compound & symmetry & theory & calculated electronic band gap [eV] \\
\hline
MgAl2SiP4 & I-42m & HSE & 2.17 \\
Ca3MgGe2Te2O14 & C2/m & HSE & 3.86 \\